## GeSi11 (space group Fmm2), Ga substituting for Si (site 6 of 8), 1 in 33
HSE06 results
calculated largest eigenvalue gap in the neighborhood of the Fermi level: 0.656 eV
calculated energy gap between occupied and unoccupied states: 0.000 eV

## Y2FeGa6, (111) film, about 15 Å thick (on the ordered crystal's own axes), with Al for the outermost Ga
r2SCAN results
magnetization M: 0.26 μB/atom

## KTlHgSnTe₄ (space group I222, #23)
LDA results
electron effective mass: 0.18 m_e

## Co2NiGa3 (space group P-3m1), (10-10) surface, 10.5 Å film
HSE06 results
magnetization M: 0.48 μB/atom